At the EAM (force field) level, Nb (columbium) [No. 227] shows an energy relative to the body-centred cubic (bcc) structure of 313.9 meV/atom.